Q: What does LAK on r²SCAN geometries give for a Zn atom (bonded to 4 O; 3.88 Å from the defect) at interstitial H (charge -1; as a hydroxyl; nearest metals Zn at 2.5 Å, Zn at 2.5 Å, Ga at 2.7 Å, In at 2.9 Å and Ga at 3.0 Å) in amorphous InGaZnO4 (remark: such values missed their lab check; a learned potential made the glass; it may ionize in a larger cell; metals trap two of the electrons, and in HSE06 such forms are almost never as stable as charge +1)?
A: The QCC C_Q for Zn-67 is -13.2 MHz.